WP, (100) film, about 8 Å thick, with Sb for the outermost P by PBEsol -> mean distance to the nearest neighbour 2.511 Å, height between the outermost atoms 8.824 Å, distance from a replaced site to the nearest atom of the rest of the film 2.878 Å
InS [#194], sheet, N = 2 layers by r2SCAN+D3(BJ) -> mean distance to the nearest neighbour 2.521 Å, height between the outermost atoms 13.31 Å, mean spacing of the layers 8.180 Å
MoNb [#221], (110)-oriented surface, 9.1 Å thick by PBE -> mean distance to the nearest neighbour 2.724 Å, distance between the film's outermost nuclei 6.702 Å, shortest distance between two atoms 2.724 Å
Co₂SiV [#225], (110)-oriented surface, 4.0 Å thick by PBE -> mean distance to the nearest neighbour 2.317 Å, distance between the film's outermost nuclei 2.019 Å, shortest distance between two atoms 2.289 Å
LiFeAs [P4/nmm], (100) surface, 3.7 Å film by PBEsol (remark: doubtful) -> mean distance to the nearest neighbour 2.347 Å, distance between the film's outermost nuclei 2.267 Å, shortest distance between two atoms 2.241 Å
Ge₂Sc₂Se₅ [#164], sheet, number of layers: 1 by rev-vdW-DF2 -> mean distance to the nearest neighbour 2.720 Å, height between the outermost atoms 12.82 Å, lattice constant a 3.917 Å
PdNb2S6 [C2/m], sheet, 1 layer by r2SCAN+D3(BJ) -> mean distance to the nearest neighbour 2.400 Å, height between the outermost atoms 3.643 Å, lattice constant a 3.275 Å, lattice constant b 18.15 Å
AlGaO₃ [#161], (112̄0)-oriented surface, 9.7 Å thick by LDA -> mean distance to the nearest neighbour 1.843 Å, distance between the film's outermost nuclei 9.226 Å, shortest distance between two atoms 1.744 Å
AlCuNi [#156], (112̄0)-oriented surface, 5.4 Å thick by PBE -> mean distance to the nearest neighbour 2.405 Å, distance between the film's outermost nuclei 4.271 Å, shortest distance between two atoms 2.329 Å
NiSi, (001) film, approximately 9 Å thick, with Ir on the outermost Ni sites by PBEsol -> mean distance to the nearest neighbour 2.336 Å, height between the outermost atoms 7.786 Å, distance from a replaced site to the nearest atom of the rest of the film 2.331 Å
F₄Pb [#139], sheet, number of layers: 1 by r2SCAN+D3(BJ) -> mean distance to the nearest neighbour 2.036 Å, height between the outermost atoms 3.905 Å, lattice constant a 4.321 Å
C11b NbSi₂, (001)-oriented surface, 16.4 Å thick by PBEsol -> mean distance to the nearest neighbour 2.589 Å, distance between the film's outermost nuclei 14.44 Å, shortest distance between two atoms 2.511 Å